Calculated properties

Task: estimate the r2SCAN+D3(BJ)-ATM result for Sr$_{2}$CaRu$_{3}$O$_{9}$ (space group P4/mmm, tetragonal).
Answer: density of states within about 0.4 eV of the Fermi level 0.265 states/eV per atom, spin polarisation near the Fermi level -60.44 % and largest spin moment on one atom 1.145 μB

Q: What does DFT (PBEsol) give for WSiO4 (space group Pnna)?
A: The density of states within about 0.4 eV of the Fermi level is 0.359 states/eV per atom.